Calculated properties

Hf3TiO8 (R-3m) | AM05 (remark: doubtful: it includes the strain energy of another functional's geometry) | energy of formation: -3.37 eV/atom
monoclinic BaSr2Mg3O6 (C2, #5) | r²SCAN+rVV10 | energy of formation: -2.88 eV/atom
ZnHfO3 (R3c) | DFT (PBEsol) | energy of formation: -2.73 eV/atom
tetragonal ZrTi2W (P4/mmm, #123) | RPA@r²SCAN | energy of formation: 0.10 eV/atom
orthorhombic CoNi4Ru3 (Cmm2, #35) | DFT (PBEsol) | energy of formation: 0.10 eV/atom
tetragonal CoIr2Ni3Si6 (P4mm, #99) | vdW-DF2 | energy of formation: -0.15 eV/atom
rhombohedral Cs3Rb2CuSbAs (R3m, #160) | PET-OMat-S (machine-learned potential) | energy of formation: -0.32 eV/atom
orthorhombic Y3Co4As4 (Immm, #71) | optB86b-vdW (remark: doubtful: it includes the strain energy of another functional's geometry) | energy of formation: -0.86 eV/atom
LaMn2Si2N (Cmmm) | r2SCAN meta-GGA (remark: doubtful: it includes the strain energy of another functional's geometry) | energy of formation: -0.65 eV/atom
triclinic Cu2CdSnSeTe3 (P1, #1) | r2SCAN meta-GGA | energy of formation: -0.31 eV/atom
Cd3Mg2Se3TeS (Cm) | HSE06 hybrid DFT | energy of formation: -0.97 eV/atom
hexagonal TaPd2Al (P63/mmc, #194) | HSE06 hybrid DFT (remark: doubtful: it includes the strain energy of another functional's geometry) | energy of formation: -0.58 eV/atom
B1 indium(III) phosphide | RPA@r²SCAN | energy of formation: -0.07 eV/atom; vs lab value: InP (F-43m): formation enthalpy = -22.3 kcal/mol (298 K)
GdAgO2 (R-3m) | HSE06 hybrid DFT | energy of formation: -2.31 eV/atom
monoclinic Pb3HgSSe3 (Cm, #8) | MACE-MPA-0 (machine-learned potential) | energy of formation: -0.46 eV/atom
rhombohedral WTi2Mo2C5 (R3m, #160) | PET-OMat-S (machine-learned potential) | energy of formation: -0.31 eV/atom